DFT results

| crystal | space group | system | functional | (0001) out-of-plane strain [%] |
|---|---|---|---|---|
| rhombohedral AlBN2 | R3m | (0001)-plane biaxial strain: +1% | PBE | -0.285 |
| hexagonal AsCrNi | P-62m | (0001)-plane biaxial strain: -1.2% | PBE | 1.217 |
| ZrTiVN | P-6m2 | -1% biaxial strain in the (0001) plane | PBEsol | 0.644 |
| trigonal Ge2InScTe5 | P3m1 | (0001)-plane biaxial strain: +0.5% | rVV10 | -0.415 |
| trigonal ordered PtS0.2SeTe0.8 | P3m1 | (0001)-plane biaxial strain: -1% | PBE+D3(BJ) | 1.453 |
| trigonal S3SeSnTi | P3m1 | (0001)-plane biaxial strain: +1.6% | PBE+D3(BJ) | -1.188 |
| hexagonal AuPt | P-6m2 | (0001)-plane biaxial strain: +0.75% | PBEsol | -0.752 |
| In2PAs | R3m | -1.5% biaxial strain in the (0001) plane | PBEsol | 0.934 |
| rhombohedral CoFe2 | R32 | (0001)-plane biaxial strain: -2.25% | PBEsol | 1.217 |
| AlB2-type niobium diboride | P6/mmm | (0001)-plane biaxial strain: +1.2% | PBEsol | -0.941 |
| BaCd2P2 | P-3m1 | +1.6% biaxial strain in the (0001) plane | PBE | -1.022 |
| hexagonal SSeW | P-6m2 | (0001)-plane biaxial strain: +4.5% | PBE+D3(BJ) | -1.509 |
| rhombohedral BiGeSbTe4 | R3m | (0001)-plane biaxial strain: -0.8% | rVV10 | 0.751 |
| rhombohedral Al2LaLuO6 | R32 | (0001)-plane biaxial strain: +1% | PBE | -0.468 |
| Mg2InGa3O8 | R-3m | -1.6% biaxial strain in the (0001) plane | PBEsol | 1.019 |
| trigonal CGeSi2 | P3m1 | (0001)-plane biaxial strain: +1% | PBEsol | -0.399 |
| HfZrC2 | R-3m | +1% biaxial strain in the (0001) plane | PBE | -0.534 |
| TaMo3S4Se4 | P3m1 | -1% biaxial strain in the (0001) plane | rev-vdW-DF2 | 0.409 |
| trigonal GaGe2SbTe5 | P3m1 | (0001)-plane biaxial strain: +1.5% | rev-vdW-DF2 | -1.764 |
| trigonal GeSc4Te7 | P-3m1 | (0001)-plane biaxial strain: -1.6% | rev-vdW-DF2 | 1.049 |
| rhombohedral Co3InPbS2 | R-3m | (0001)-plane biaxial strain: -3% | PBEsol | 1.837 |
| InScNP | P3m1 | +0.75% biaxial strain in the (0001) plane | PBE | -0.624 |
| 4H-zinc(II) sulfide | - | (0001)-plane biaxial strain: +1.5% | PBEsol | -0.956 |
| hexagonal Cl3FeRb | P63/mmc | (0001)-plane biaxial strain: -1% | r²SCAN | 0.396 |
| trigonal ordered Cd0.5Mg0.5S0.5Se0.5 | P3m1 | (0001)-plane biaxial strain: +1.5% | PBE | -1.308 |
| trigonal cuprous iodide (CuI) | P3m1 | (0001)-plane biaxial strain: -1% | r2SCAN+D3(BJ) | 0.361 |
| tetradymite-type Sb2SeTe2 | - | (0001)-plane biaxial strain: -1% | PBE+D3(BJ) | 1.066 |
| rhombohedral Sb | R-3m | +1.5% biaxial strain in the (0001) plane | PBEsol | -1.584 |
| Ga4TeSe2S | R3m | +4.5% biaxial strain in the (0001) plane | PBE+D3(BJ) | -3.171 |
| Al2C3Ti5 MAX phase | - | (0001)-plane biaxial strain: -1% | PBE | 0.457 |
| trigonal ordered Sn0.25Ge0.75 | P-3m1 | (0001)-plane biaxial strain: +3% | PBEsol | -1.083 |
| trigonal Hg3S5SeZn3 | P3m1 | (0001)-plane biaxial strain: +2% | PBEsol | -1.452 |